Simulation summary

LiCu3TiTe4 (P-43m) was studied in HISS (remark: without LO-TO splitting), where its ω_max(Γ) equals 304 cm^-1.
In2Al2N3As (Pmm2) was studied in DFT-PBEsol (remark: without LO-TO splitting), where its ω_max(Γ) equals 615 cm^-1.
PbAt2 (P63mc) (+2.4% uniaxial strain along [11-20], other dimensions held) was studied in DFT (LDA) (remark: without LO-TO splitting), where its ω_max(Γ) equals 112 cm^-1.
NbPd4 (I4/m) was studied in DFT-PBEsol (remark: without LO-TO splitting), where its ω_max(Γ) equals 203 cm^-1.
Within DFT-PBEsol, TaB2 (I41/amd) (remark: without LO-TO splitting) is found to have an ω_max(Γ) of 808 cm^-1.
Within DFT-PBEsol, VPt (Pm-3m) (remark: without LO-TO splitting) is found to have an ω_max(Γ) of 151 cm^-1.
CdZr2N (R-3m) was studied in DFT-PBEsol (remark: without LO-TO splitting), where its ω_max(Γ) equals 536 cm^-1.
In4PBi3 (P-43m) (keeping the In4AsBi3 lattice) was studied in optB88-vdW (remark: without LO-TO splitting), where its ω_max(Γ) equals 233 cm^-1.
MgZrZn (P4/nmm) (+3.6% (001) biaxial strain, out-of-plane dimension fixed) was studied in DFT-HSE06 (remark: without LO-TO splitting), where its ω_max(Γ) equals 202 cm^-1.
BaSbAsO6 (P312) (at 4 GPa) was studied in DFT-HSE06 (remark: without LO-TO splitting), where its ω_max(Γ) equals 735 cm^-1.
Within DFT-r2SCAN, VRuPtAu (Pmmm) (+3% (100) biaxial strain, out-of-plane dimension fixed) (remark: doubtful; without LO-TO splitting) is found to have an ω_max(Γ) of 181 cm^-1.
ScPtPd2 (P4/mmm) (at 10 GPa) was studied in PET-OMat-S (machine-learned potential) (remark: without LO-TO splitting), where its ω_max(Γ) equals 239 cm^-1.